{"compound": "Co₂PtNi", "space_group": "I4/mmm, tetragonal", "system": "point defect Pt_Co⁰, 36-atom cell, from the pure elements", "method": "DFT-PBEsol", "E_form [eV]": 0.07}
{"compound": "RuAgBi₂O₆", "space_group": "R3, rhombohedral", "system": "point defect Cuᵢ⁰, 30-atom cell, from the pure elements", "method": "PET-OMat-S (machine-learned potential)", "E_form [eV]": 0.88}
{"compound": "Sc₂Ir₅B₂Si", "space_group": "P4/mbm, tetragonal", "system": "point defect V_B⁰, 40-atom cell, from the pure elements", "method": "DFT-PBEsol", "E_form [eV]": 0.90}
{"compound": "Pt₇Ge", "space_group": "Fm-3m, cubic", "system": "point defect V_Pt⁰ (next to 12 Pt), 32-atom cell, Pt-rich", "method": "rMS-RPBEl", "E_form [eV]": 0.92}
{"compound": "Mg₅Y₆Bi", "space_group": "Immm, orthorhombic", "system": "point defect V_Y⁰ (next to 2 Bi, 6 Mg and 6 Y), 24-atom cell, from the pure elements", "method": "r2SCAN+SOC", "remark": "doubtful: it includes the strain energy of another functional's geometry", "E_form [eV]": 1.48}
{"compound": "V₁₅Ru", "space_group": "Pm-3m, cubic", "system": "point defect v_V⁰ (site 3 of 4), 32-atom cell, Ru-rich", "method": "DFT-r2SCAN", "E_form [eV]": 2.82}
{"compound": "BaYMn₄P₄", "space_group": "P4/mmm, tetragonal", "system": "point defect Ba_Y⁰, 40-atom cell, from the pure elements", "method": "DFT-r2SCAN", "E_form [eV]": 2.75}
{"compound": "ordered MoSi₀.₅Ge₁.₅", "space_group": "Cm, monoclinic", "system": "point defect V_Ge⁰ (next to 5 Ge and 5 Mo), 36-atom cell, from the pure elements", "method": "DFT (LDA)", "remark": "doubtful: it includes the strain energy of another functional's geometry", "E_form [eV]": 2.18}
{"compound": "KAgCdS2", "space_group": "P2/c", "system": "neutral S interstitial, 30-atom cell, from the pure elements", "method": "MS-PBEl", "remark": "doubtful: it includes the strain energy of another functional's geometry", "E_form [eV]": 0.75}
{"compound": "zircon-type hafnium orthosilicate", "system": "point defect V_Hf⁰, 36-atom cell, from the pure elements", "method": "DFT-PBEsol", "remark": "doubtful", "E_form [eV]": 19.15}
{"compound": "Sr2TiPbO6", "space_group": "P21/c", "system": "neutral O vacancy (site 3 of 3), 40-atom cell, from the pure elements", "method": "MACE-MPA-0 (machine-learned potential)", "E_form [eV]": 1.93}
{"compound": "YPt₄GaAl₂", "space_group": "R-3m, rhombohedral", "system": "point defect V_Ga⁰, 32-atom cell, from the pure elements", "method": "DFT-PBEsol", "E_form [eV]": 1.39}
{"compound": "ordered AlAs₀.₄Sb₀.₆", "space_group": "R3m, rhombohedral", "system": "point defect As_Sb⁰ (site 2 of 3), 40-atom cell, from the pure elements", "method": "r2SCAN+D3(BJ)-ATM", "E_form [eV]": -0.72}
{"compound": "LiTl₂SbCl₆", "space_group": "C2/m, monoclinic", "system": "point defect V_Tl⁰, 30-atom cell, from the pure elements", "method": "MACE-MPA-0 (machine-learned potential)", "E_form [eV]": 1.57}
{"compound": "HfW₃N₂", "space_group": "P4mm, tetragonal", "system": "point defect V_W⁰ (site 3 of 3), 24-atom cell, from the pure elements", "method": "MACE-MPA-0 (machine-learned potential)", "E_form [eV]": -0.54}
{"compound": "UCu5", "space_group": "F-43m", "system": "neutral Cu-on-U antisite, 24-atom cell, U-rich", "method": "DFT-r2SCAN", "remark": "doubtful", "E_form [eV]": -2.07}
{"compound": "Sr2CrNbO6", "space_group": "C2/m", "system": "neutral Sr vacancy, 30-atom cell, from the pure elements", "method": "DFT-r2SCAN", "remark": "not the ground state", "E_form [eV]": 7.41}
{"compound": "BaAgAuS₂", "space_group": "C2/m, monoclinic", "system": "point defect V_Ag⁰, 30-atom cell, from the pure elements", "method": "PET-MAD-S 1.6 (machine-learned potential)", "E_form [eV]": 0.31}
{"compound": "MoPt₂SiGe₂", "space_group": "Pmc2₁, orthorhombic", "system": "point defect Cᵢ⁰, 24-atom cell, from the pure elements", "method": "optB88-vdW", "remark": "doubtful: it includes the strain energy of another functional's geometry", "E_form [eV]": 2.56}
{"compound": "KH3Cu2P2O8F2", "space_group": "C2/m", "system": "neutral H vacancy (1-fold site), 36-atom cell, from the pure elements", "method": "SevenNet-l3i5 (machine-learned potential)", "E_form [eV]": 1.52}
{"compound": "Fr2RbGaF6", "space_group": "Fm-3m", "system": "neutral Rb-on-Fr antisite, 30-atom cell, from the pure elements", "method": "DFT-HSE06", "remark": "doubtful: it includes the strain energy of another functional's geometry", "E_form [eV]": -0.05}
{"compound": "Ti₅FeN₆", "space_group": "C2/m, monoclinic", "system": "point defect Fe_Ti⁰ (site 3 of 3), 36-atom cell, from the pure elements", "method": "r2SCAN+rVV10", "remark": "not the ground state", "E_form [eV]": 3.93}
{"compound": "KLuO₂", "space_group": "R-3m, rhombohedral", "system": "point defect V_Lu⁰, 28-atom cell, from the pure elements", "method": "SevenNet-l3i5+D3(BJ) (machine-learned potential)", "E_form [eV]": 13.14}
{"compound": "PtTiNb2S8", "space_group": "P3m1", "system": "neutral Pt-on-S antisite (site 2 of 8), 36-atom cell, from the pure elements", "method": "r2SCAN+D3(BJ)", "E_form [eV]": 2.37}